Simulation summary

With r²SCAN+rVV10, we obtain for C10H16BrCuN4Se2 [C2/c, No. 15] an electron band mass of 4.50 mₑ. With r²SCAN, we obtain for BaSnF6 [Fm-3m] an electron band mass of 0.75 mₑ. Calculations on C16H14O2 [P21, No. 4] with r²SCAN+rVV10 yield an electron band mass of 8.20 mₑ. Calculations on BaSr2Hf2O7 [I4/mmm, No. 139] with r²SCAN yield an electron band mass of 0.54 mₑ. With r²SCAN+rVV10, we obtain for K2ThBr8 [C2/m, No. 12] an electron band mass of 16.00 mₑ. With r²SCAN+rVV10, we obtain for HgZrSe2 [R-3m] an electron band mass of 0.31 mₑ. Calculations on C19H16N2O [P-1, No. 2] with r²SCAN+rVV10 yield an electron band mass of 9.80 mₑ. With r²SCAN, we obtain for rubidium carnallite (RbMgCl3·6H2O) an electron band mass of 0.48 mₑ. Calculations on Sr2Zn2O2TeSe [P3m1, No. 156] with r²SCAN yield an electron band mass of 0.24 mₑ. With r²SCAN+rVV10, we obtain for C4H5CuN2S3 [P21/c, No. 14] an electron band mass of 5.00 mₑ. Calculations on C4H6N4O4 [P-1, No. 2] with r²SCAN+rVV10 yield an electron band mass of 5.60 mₑ. Calculations on Na3Pb2US6 [C2/m] with r²SCAN yield an electron band mass of 26.00 mₑ. Calculations on RbYMnSe3 [Cmcm] with r²SCAN+rVV10 yield an electron band mass of 2.80 mₑ. With r²SCAN+rVV10, we obtain for Rb2CuAs [Cmcm, No. 63] an electron band mass of 0.42 mₑ. Calculations on Mn(BF4)F [C2/c, No. 15] with r²SCAN+U yield an electron band mass of 0.66 mₑ. With r²SCAN+U+rVV10, we obtain for KBa2MnCl8 [P-1, No. 2] an electron band mass of 20.00 mₑ. Calculations on Bi4V2O11 [P-1, No. 2] with r²SCAN yield an electron band mass of 1.30 mₑ. With r²SCAN+U+rVV10, we obtain for CsTlNiBr6 [P312, No. 149] an electron band mass of 1.30 mₑ. Calculations on C9H9F3N4O4 [P-1, No. 2] with r²SCAN+rVV10 yield an electron band mass of 7.80 mₑ. With r²SCAN, we obtain for Pb2HgO2(SO4) [C2, No. 5] an electron band mass of 0.97 mₑ. Calculations on Ac4Co3FeO12 [P-1, No. 2] with r²SCAN+U yield an electron band mass of 0.88 mₑ. Calculations on Y3BiS6 [P21/m, No. 11] with r²SCAN yield an electron band mass of 1.20 mₑ. Calculations on Na2LaAcTe4 [P2/m] with r²SCAN+rVV10 yield an electron band mass of 0.54 mₑ. With r²SCAN+rVV10, we obtain for RbSc2Br6 [C2/m, No. 12] an electron band mass of 4.80 mₑ.